Q: What does HSE06 hybrid DFT give for the Si_{Zr}-Vac_{Zr} associate in m-ZrO2 (remark: Si_Zr–v_Zr(-4) may not be converged; v_Zr can rearrange into a lower defect)?
A: The binding energy (positive if they attract) (Si_Zr(0) + v_Zr(-4) → Si_Zr–v_Zr(-4)) is 2.13 eV.

Task: estimate the HSE06 hybrid DFT result for the S_{O}-Si_{Hf} associate in m-HfO2 (remark: some electrons of S_O–Si_Hf(-2) may be the host's own; some electrons of Si_Hf(-2) may be the host's own; a level of S_O–Si_Hf may be missing).
Answer: binding energy (positive if they attract) (S_O(0) + Si_Hf(-2) → S_O–Si_Hf(-2)) 1.05 eV

Task: estimate the HSE06 hybrid DFT result for the C_{Al}-Si_{Al} associate in corundum (Al2O3) (remark: C_Al–Si_Al(-2) has rearranged away from the named sites; the host may rearrange around C_Al–Si_Al(-2); the host may rearrange around C_Al(-3)).
Answer: binding energy (positive if they attract) (C_Al(-3) + Si_Al(+1) → C_Al–Si_Al(-2)) 1.92 eV

Task: estimate the HSE06 hybrid DFT result for the Zn_{Ga}-Ga_{i} associate in β-Ga2O3 in C2/m, No. 12.
Answer: binding energy (positive if they attract) (Zn_Ga(-1) + Ga_i(+3) → Zn_Ga–Ga_i(+2)) 2.23 eV

Task: estimate the HSE06 hybrid DFT result for the C_{O}-Hf_{In} associate in bixbyite In2O3 in Ia-3, No. 206 (remark: the host may rearrange around C_O–Hf_In(+5); C_O–Hf_In(+5) may not be converged; the host may rearrange around C_O(+4)).
Answer: binding energy (positive if they attract) (C_O(+4) + Hf_In(+1) → C_O–Hf_In(+5)) -1.71 eV

Task: estimate the PBE0 result for As on Si's site next to F on O's site in α-quartz SiO2 in P3221.
Answer: binding energy (positive if they attract) (As_Si(+1) + F_O(+1) → As_Si–F_O(+2)) -1.06 eV, binding energy (positive if they attract) (As_Si(-1) + F_O(+1) → As_Si–F_O(0)) 4.15 eV and binding energy (positive if they attract) (As_Si(-1) + F_O(-1) → As_Si–F_O(-2)) 0.58 eV

Task: estimate the PBE0 result for the Ga_{Zn}-Ga_{Zn} associate in indium gallium zinc oxide InGaZnO4 in P2/m, No. 10 (atomically ordered alloy).
Answer: binding energy (positive if they attract) (Ga_Zn(+1) + Ga_Zn(+1) → Ga_Zn–Ga_Zn(+2)) -0.41 eV

Q: What does HSE06 hybrid DFT give for the Sc_{Hf}-Sc_{Hf} associate in ordered Hf0.5Zr0.5O2 in Pc, No. 7 (atomically ordered alloy) (remark: the host may rearrange around Sc_Hf–Sc_Hf(+1); the host may rearrange around Sc_Hf(+1))?
A: The binding energy (positive if they attract) (Sc_Hf(0) + Sc_Hf(+1) → Sc_Hf–Sc_Hf(+1)) is 1.11 eV.

Task: estimate the HSE06 hybrid DFT result for the Al_{B}-Al_{B} associate in h-BN in P6_3/mmc, No. 194.
Answer: binding energy (positive if they attract) (Al_B(0) + Al_B(0) + h⁺ → Al_B–Al_B(+1)) 0.73 eV

Q: What does HSE06 hybrid DFT give for the C_{As}-Si_{Al} associate in aluminum arsenide AlAs?
A: The binding energy (positive if they attract) (C_As(-1) + Si_Al(+1) → C_As–Si_Al(0)) is 0.34 eV.

Q: What does r2SCAN meta-GGA give for Se on P's site next to a vacancy of P in zinc-blende InP in F-43m (remark: the host may rearrange around Se_P–v_P(0))?
A: The binding energy (positive if they attract) (Se_P(+1) + v_P(-1) → Se_P–v_P(0)) is 0.43 eV.

Task: estimate the r2SCAN meta-GGA result for Fe on Ga's site next to interstitial F in wurtzite GaN in P63mc (remark: Fe_Ga–F_i can rearrange into a lower defect; F_i can rearrange into a lower defect).
Answer: binding energy (positive if they attract) (Fe_Ga(0) + F_i(0) → Fe_Ga–F_i(0)) 1.01 eV and binding energy (positive if they attract) (Fe_Ga(0) + F_i(-1) → Fe_Ga–F_i(-1)) 0.18 eV